DFT results

Task: estimate the rev-vdW-DF2 result for the decomposition of adsorbed Mo((CH3)3CN)2 to adsorbed Mo((CH3)3CN) and adsorbed (CH3)3CN on the (110) surface of molybdenum (remark: the saddle is mainly another motion than the bond's breaking).
Answer: Mo-C distance in the transition state (breaking bond) 2.80 Å, magnitude of the transition state's imaginary frequency (rigid slab) 53 cm-1, net Bader charge on the adsorbate in the transition state -1.52 e and zero-point correction to the forward barrier -0.02 eV